vdW-DF2 gives BH3 adsorbed on Ru(0001), with a full layer of H in fcc hollows (coverage 0.99 per nm², intact) (remark: not checked against measurements; counts from the monomer, though the vapour can be largely dimers; a bond of the surface opens) a ΔE$_{ads}$ (negative means binding) of -0.61 eV.
optB88-vdW//rev-vdW-DF2 gives SiClI$_{3}$ adsorbed on the Co/Si-terminated CoSi(100) surface (remark: the same calculation in rev-vdW-DF2 missed its lab check; an adsorbate has partly split) a binding energy to the surface (negative if bound) of -2.93 eV and a formation energy relative to HCl(g), SiH$_{4}$(g), HI(g) and H$_{2}$(g) of -5.76 eV.
rev-vdW-DF2//r2SCAN+rVV10 gives Mo(CO)₆ on the bare surface of amorphous InGaZnO₄ (coverage 0.86 per nm², intact) (remark: not checked against measurements; one small patch, and a learned potential made the glass) a ΔE$_{ads}$ (negative means binding) of -0.75 eV.
ωB97M-V//r2SCAN+rVV10 gives CH3F adsorbed on β-Si3N4(0001) with 6.0 NH2 and 6.0 NH per nm² (coverage 0.67 per nm², intact) (remark: not checked against measurements) a ΔE$_{ads}$ (negative means binding) of -0.29 eV.
ωB97M-V//r2SCAN+rVV10 gives Hf(NEt2)4 adsorbed on amorphous SiO2 with 4.1 F per nm² (coverage 0.69 per nm², intact) (remark: not checked against measurements; one small patch, and a learned potential made the glass; the surface is metastable, as it has a lower form) a ΔE$_{ads}$ (negative means binding) of -1.50 eV.
rev-vdW-DF2//r2SCAN+rVV10 gives CF$_{3}$ precursor or reactant on an unpassivated α-Al$_{2}$O$_{3}$(0001) surface (coverage 0.73 per nm², intact) (remark: not checked against measurements) a ΔE$_{ads}$ (negative means binding) of -0.31 eV.
r2SCAN+rVV10//rev-vdW-DF2 gives SiHCl$_{3}$(ads) on Mo$_{5}$Si$_{3}$(110) with Si termination (remark: the same calculation in rev-vdW-DF2 missed its lab check) a binding energy to the surface (negative if bound) of -0.41 eV and a formation energy w.r.t. HCl(g) + SiH$_{4}$(g) + H$_{2}$(g) of -2.94 eV.
RPBE//rev-vdW-DF2 gives CH$_{3}$C(O)CHCCH$_{2}$(ads) on NiSi$_{2}$(111) with Si termination (remark: the same calculation in rev-vdW-DF2 missed its lab check) a binding energy to the surface (negative if bound) of -1.54 eV and a formation energy w.r.t. CH$_{4}$(g) + H$_{2}$O(g) + H$_{2}$(g) of 6.22 eV.